Calculated properties

(001) yellow TlI surface, TlI-terminated, with TlI beneath, from the bulk band edges by HSE06 hybrid DFT => electron affinity (EA) 3.13 eV [experimental value: TlI (Cmcm): electron affinity 3 eV]